Computed values

| Compound | Symmetry | Functional | Remark | Electron effective mass m* [mₑ] |
|---|---|---|---|---|
| In6 N1 P5 | C222 | r²SCAN | - | 0.04 |
| Al2 As2 Ga2 Ge1 Se1 | C2 | r²SCAN | - | 0.37 |
| Ge1 Si11 | P3m1 | LDA | - | 0.27 |
| Cd2HgSSe2 | P3m1 | HSE06 | - | 0.08 |
| strontium aluminate | P21/m | AM05 | doubtful | 0.43 |
| SrZn2F6 | C2/m | vdW-DF-cx | - | 0.55 |
| Ge1 O8 Sc4 | C2/m | r2SCAN+D3(BJ) | - | 0.95 |
| MgV2I6 | C2/m | optPBE-vdW | - | 1.36 |
| Sc2Bi3Sb3S12 | R3 | r²SCAN | - | 0.72 |
| Br3 I1 Nb2 O2 | P1 | rVV10 | - | 0.89 |
| S1 Se2 Te1 Zn4 | I-42m | GGA-PBEsol | - | 0.10 |
| As1 Rh2 Sb1 Se2 | P21 | r²SCAN | - | 0.43 |
| K2 Na2 O4 Si1 | C2/m | LDA | - | 0.33 |
| Zn6TeS4Se | Cm | GGA-PBEsol | - | 0.14 |
| Al1 Ir1 Ti1 Zn1 | F-43m | GGA-PBEsol | - | 1.26 |
| As1 In3 P2 | P63mc | HSE06 | - | 0.07 |